Computed values

compound  system  method  remark  result
the reaction Ir(hfac)(CO)2* → Ir(hfac)(CO)* + CO* on Ir(100)  hfac: hexafluoroacetylacetonate  RPBE//rev-vdW-DF2  this method puts whole depositions too far uphill; a bond is so stretched that an adsorbate may be little more than its pieces  reaction energy (each species adsorbed separately) -0.80 eV
gas-phase insertion reaction of SiHCl with HfF₄ giving Hf(SiHClF)F₃  -  ωB97M-V//ωB97X-D3(BJ)  this method missed its lab check on activation energies  transition-state enthalpy at 298 K (relative to the separated reactants, singlet path, step 2 of 2) -73.3 kJ/mol